Computed values

BLYP gives tetragonal Co2 Ir1 Si3 (P4/mmm) (keeping the Ru2IrSi3 lattice) a net spin moment of 0.20 μB per atom. optB88-vdW predicts that cubic Mg1 Ni1 Ru1 Zr1 (F-43m) (keeping the ZrRuNiIn lattice) has a net spin moment of 0.00 μB per atom. HSE06 hybrid DFT predicts that tetragonal Cu2 Mg1 Te4 V1 (I-42m) has a net spin moment of 0.13 μB per atom. mBEEF gives FePtNi (I4mm) a net spin moment of 1.37 μB per atom. r2SCAN+rVV10 gives triclinic F6 Fe1 In1 (P-1) (-1% strain applied along the [11-20] axis) a net spin moment of 0.00 μB per atom. r2SCAN meta-GGA gives orthorhombic Cu1 Ni1 (Pmmn) a net spin moment of 0.27 μB per atom. SCAN+rVV10 predicts that FeCo2Ga (Fm-3m) (+1.5% uniaxial strain along [111], other dimensions held) has a net spin moment of 1.27 μB per atom. In the lab, unstrained FeCo2Ga (Fm-3m) shows a saturation moment per atom of 1.3 μB (low temperature compared to Tc, SQUID magnetometry). SOGGA predicts that FeIr4 (I4/m) (remark: not the ground state) has a net spin moment of 0.51 μB per atom. MS2 predicts that tetragonal Ag3 Pd1 Ti4 (P4/mmm) (keeping the Sc4PdAg3 lattice) has a net spin moment of 0.69 μB per atom. r2SCAN meta-GGA predicts that triclinic Hg2 Mn1 S2 Se2 Zn1 (P1) (-1.5% biaxial strain parallel to (001)) has a net spin moment of 0.00 μB per atom. r2SCAN meta-GGA gives Cr6Al2GaC3 (C2/m) a net spin moment of 0.42 μB per atom. r2SCAN+rVV10 predicts that orthorhombic Ir1 Ni1 Pt1 V1 (Pmmm) has a net spin moment of 0.32 μB per atom. AM05 predicts that Cu2Co2PtNi (P4/mmm) (+1% biaxial strain in the (001) plane) has a net spin moment of 0.66 μB per atom. r2SCAN meta-GGA predicts that orthorhombic Ga2 Mn6 Si3 Sn1 (Cmmm) (remark: doubtful: it relaxed to a cell whose proportions differ from the given one's by over 8%) has a net spin moment of 1.47 μB per atom. r2SCAN+SOC predicts that tetragonal C1 La1 Sn1 Ti2 (P4/mmm) has a net spin moment of 0.51 μB per atom. WC predicts that cubic Co1 Fe1 Si1 W1 (F-43m) (keeping the NbFeCoSi lattice) has a net spin moment of 0.61 μB per atom.